r²SCAN run on Ti₃BO (Pnma), species: Ag O2 finished: energy given off on taking up solid Ag = 0 eV per Ag atom, first-stage gravimetric Ag uptake capacity = 0.0 %, energy liberated on incorporation of O₂ = 10.49 eV per molecule, O₂ mass uptake (step 1) = 14.1 %